## (100)-oriented CaCoNiSi₂ surface (I-4m2, tetragonal), 3.9 Å thick
GGA-PBEsol results
remark: doubtful
density of states within about 0.2 eV of the Fermi level: 0.710 states/eV per atom

## (010)-oriented ordered InP₀.₄Sb₀.₆ surface (Immm, orthorhombic), 8.7 Å thick
BEEF-vdW results
density of states within about 0.2 eV of the Fermi level: 0.635 states/eV per atom

## (0001)-oriented Sc₃Rh₂ surface (P-3m1, trigonal), 16.6 Å thick
GGA-PBEsol results
density of states within about 0.2 eV of the Fermi level: 0.759 states/eV per atom

## (100)-oriented Nb₂CoSi₂ surface (C2/m, monoclinic), 8.4 Å thick
HSE results
density of states within about 0.2 eV of the Fermi level: 0.348 states/eV per atom

## FePt₅ (P-62m, hexagonal)
r2SCAN+rVV10 results
density of states within about 0.2 eV of the Fermi level: 0.727 states/eV per atom
spin polarisation near the Fermi level: -27.05 %
largest spin moment on one atom: 3.542 μB

## (111)-oriented Ni₂As surface (Fm-3m, cubic), 12.5 Å thick
r2SCAN+rVV10 results
density of states within about 0.2 eV of the Fermi level: 0.889 states/eV per atom

## Ti4FeRh (P4/mmm), (101) surface, 5.7 Å film
r²SCAN results
density of states within about 0.2 eV of the Fermi level: 0.951 states/eV per atom

## YScSb (P4/nmm, tetragonal)
MS-PBEl results
density of states within about 0.2 eV of the Fermi level: 0.817 states/eV per atom

## (010)-oriented FeRhS₄ surface (P2₁/c, monoclinic), 5.5 Å thick
r²SCAN results
density of states within about 0.2 eV of the Fermi level: 0.552 states/eV per atom

## U2SbAsSe2 (P21/m), (010) surface, 6.0 Å film
GGA-PBEsol results
density of states within about 0.2 eV of the Fermi level: 2.124 states/eV per atom
spin polarisation near the Fermi level: 98.08 %
largest spin moment on one atom: 2.157 μB

## FePd4 (I4/m)
GGA-PBEsol results
density of states within about 0.2 eV of the Fermi level: 1.058 states/eV per atom
spin polarisation near the Fermi level: -52.74 %
largest spin moment on one atom: 3.228 μB

## 4H-Ag (P63/mmc), (11-20) surface, 5.7 Å film
HSE results
remark: doubtful
density of states within about 0.2 eV of the Fermi level: 0.390 states/eV per atom

## (100)-oriented Nb₆WPt surface (I4/mmm, tetragonal), 11.4 Å thick
r2SCAN+SOC results
density of states within about 0.2 eV of the Fermi level: 0.905 states/eV per atom

## (001)-oriented Pt₈Te surface (I4/mmm, tetragonal), 4.0 Å thick
HSE results
remark: doubtful
density of states within about 0.2 eV of the Fermi level: 0.874 states/eV per atom

## Au₂Cu₃, (001)-cut slab, thickness of about 15 Å, with substitution of the outermost Au by Pd
GGA-PBEsol results
density of states within about 0.2 eV of the Fermi level: 0.378 states/eV per atom

## HfCrAl4 (Pmma), (001) surface, 6.6 Å film
HSE12 results
density of states within about 0.2 eV of the Fermi level: 0.252 states/eV per atom
largest spin moment on one atom: 3.729 μB

## LaAlGe, (110) film, about 8 Å thick
GGA-PBEsol results
density of states within about 0.2 eV of the Fermi level: 0.500 states/eV per atom

## (010)-oriented TaVWSi₆ surface (Fmm2, orthorhombic), 4.0 Å thick
r²SCAN results
density of states within about 0.2 eV of the Fermi level: 0.942 states/eV per atom

## CoPtCuAl5 (P4mm)
GGA-PBEsol results
density of states within about 0.2 eV of the Fermi level: 0.437 states/eV per atom
spin polarisation near the Fermi level: 8.97 %
shear modulus (Hill average): 47.00 GPa
Young's modulus (Hill average): 125.6 GPa
elastic constant C11: 186.3 GPa
elastic constant C12: 76.52 GPa

## Au₃Sn₂ (Fdd2, orthorhombic)
TM results
density of states within about 0.2 eV of the Fermi level: 0.301 states/eV per atom

## (010)-oriented YHfNi₂Al₄ surface (Amm2, orthorhombic), 10.1 Å thick
r²SCAN results
density of states within about 0.2 eV of the Fermi level: 0.461 states/eV per atom

## (100)-oriented BaCaZn surface (I4mm, tetragonal), 13.5 Å thick
r2SCAN+SOC results
density of states within about 0.2 eV of the Fermi level: 0.990 states/eV per atom

## (110)-oriented WRu₂Al surface (Fm-3m, cubic), 10.7 Å thick
r²SCAN results
density of states within about 0.2 eV of the Fermi level: 0.526 states/eV per atom

## Nb₂MoTe₆ (C2/m, monoclinic), isolated sheet, number of layers: 1
GAM results
density of states within about 0.2 eV of the Fermi level: 0.383 states/eV per atom

## (100)-oriented Np surface (P4/nmm, tetragonal), 4.6 Å thick
r2SCAN+SOC results
density of states within about 0.2 eV of the Fermi level: 3.254 states/eV per atom

## SrRh₂Ga₂ (I4/mmm, tetragonal)
GGA-PBEsol results
density of states within about 0.2 eV of the Fermi level: 0.369 states/eV per atom
shear modulus (Hill average): 40.89 GPa
Young's modulus (Hill average): 106.0 GPa
elastic constant C11: 150.9 GPa
elastic constant C12: 63.78 GPa
elastic constant C13: 62.00 GPa

## (100)-oriented Pt₄CuGa surface (C2/m, monoclinic), 5.5 Å thick
r²SCAN results
density of states within about 0.2 eV of the Fermi level: 0.810 states/eV per atom

## (100)-oriented Nb₄W₅ surface (I4/mmm, tetragonal), 14.4 Å thick
r2SCAN+D3(BJ)-ATM results
density of states within about 0.2 eV of the Fermi level: 0.736 states/eV per atom

## Ag₄Al (I4/m, tetragonal)
HISS results
density of states within about 0.2 eV of the Fermi level: 0.232 states/eV per atom

## Ti2Ni2Zn3 (R-3m), (10-11) surface, 10.7 Å film
HSE results
density of states within about 0.2 eV of the Fermi level: 0.413 states/eV per atom

## (100)-oriented Nb₃Al₂ surface (P4/mbm, tetragonal), 10.4 Å thick
AM05 results
density of states within about 0.2 eV of the Fermi level: 0.775 states/eV per atom

## V₃PdCu (I4mm, tetragonal)
HSEsol results
density of states within about 0.2 eV of the Fermi level: 0.545 states/eV per atom